DFT results

According to GGA-PBEsol, Mo migration by the vacancy mechanism in Pt (Fm-3m) (path: the lowest for long-range travel, on Pt's site, paired with a vacancy of Pt) (remark: an unconfirmed saddle) has an Em of 2.74 eV. At the DD-r²SCAN level, a sulfur–copper defect pair (S_O–Cu_i) in monoclinic HfO2 (P21/c) (in its lowest form at each charge) (remark: not checked against measurements) shows a V_rel (q = +2, EF = VBM) of 10.4 Å3 and a defect relaxation volume in charge state +2 at EF = E_CBM of 12.9 Å3.